formula & symmetry & case & method & remark & result \\
\hline
YCrF6 & R-3 & -1.5% biaxial strain in the (0001) plane & PET-OMat-S (machine-learned potential) & without LO-TO splitting & top zone-centre optical mode 605 cm-1 \\
Sb2Se2Te & R-3m, #166 & - & sX-LDA & - & theoretical band gap 0.54 eV \\
Zn7S2Se2Te3 & R3m, #160 & - & PET-OMat-S (machine-learned potential) & - & C44 21.61 GPa; ν (Hill average) 0.290; aggregate compressional wave velocity VP 4.093 km/s; transverse sound velocity vt of the polycrystalline aggregate 2.227 km/s; elastic Debye temperature θD 252.6 K \\
Mg6PtIn2 & P-62m, #189 & - & vdW-DF-cx & doubtful & near-Fermi-level density of states (DOS, window half-width ≈ 0.2 eV) 0.330 states/eV per atom \\